DFT results

According to hybrid DFT (HSE06), tetragonal Rb2MnF5 (space group P4/mmm) (remark: not the ground state) has a computed VBM–CBM gap of 3.07 eV.

According to optB88-vdW, a (001) thin film of Ni3GeSi2 (t_film ≈ 8 Å, surface ∥ parent {101}_tet, Pt replacing the outermost Ni) has a computed VBM–CBM gap of 0.00 eV.

According to hybrid DFT (HSE06), the monoclinic BaTeSe2(001) surface (space group C2/c) (14.4-Å-thick slab) has a computed VBM–CBM gap of 1.26 eV.

At the hybrid DFT (HSE06) level, the tetragonal RuIr4(100) surface (space group I4/m) (12.1-Å-thick slab) shows a computed VBM–CBM gap of 0.00 eV.

At the rSCAN level, the anticotunnite lithium sulphide(010) surface (9.4-Å-thick slab) shows a computed VBM–CBM gap of 3.60 eV.

At the hybrid DFT (HSE06) level, the hexagonal YPt2Sn(10-10) surface (space group P6_3/mmc) (7.8-Å-thick slab) shows a computed VBM–CBM gap of 0.00 eV.

According to DFT (PBEsol), Cs2KRbSe6 (space group Cm) has a computed VBM–CBM gap of 0.73 eV.

At the DFT (PBEsol) level, the tetragonal BaPt2Zn4(100) surface (space group P4_2/mnm) (11.8-Å-thick slab) shows a computed VBM–CBM gap of 0.00 eV.